First-principles data

| Crystal | Space group | Method | Remark | top zone-centre optical mode [1/cm] |
|---|---|---|---|---|
| cubic In6Al2O | Fm-3m, no. 225 | vdW-DF2 | without LO-TO splitting | 124 |